First-principles data

With DFT (PBEsol), we obtain for SrMg5Pd2 (010) [Immm, No. 71] (t_film = 8.2 Å) a surface energy σ of 0.79 J/m2.

With CHGNet 0.3.0+D3(BJ) (machine-learned potential), we obtain for Er2Si2O7 (110) [C2/m, No. 12] (t_film = 5.3 Å) a surface energy σ of 1.17 J/m2.

With r2SCAN+SOC, we obtain for ZrTiPdIn (110) [P4mm, No. 99] (t_film = 8.5 Å) a surface energy σ of 1.43 J/m2.

With DFT (LDA), we obtain for MgCu2In (10-10) [P63/mmc, No. 194] (t_film = 11.3 Å) (remark: doubtful: it includes the strain energy of another functional's geometry) a surface energy σ of 1.47 J/m2.

Calculations on TiPt5 (100) [Cmmm, No. 65] (t_film = 3.9 Å) with DFT (PBEsol) yield a surface energy σ of 2.41 J/m2.

Calculations on Sc2Sb (101) [P4/nmm, No. 129] (t_film = 3.7 Å) with HISS+SOC (remark: doubtful: it includes the strain energy of another functional's geometry) yield a surface energy σ of 1.50 J/m2.

With MACE-MPA-0 (machine-learned potential), we obtain for the (010) surface of Hf2TiCrC4 [C2/m] (4.7 Å film) a surface energy σ of 2.97 J/m2.

With r2SCAN+rVV10, we obtain for Ti3Co2Ga3 (10-10) [P-62m, No. 189] (t_film = 5.7 Å) a surface energy σ of 2.68 J/m2.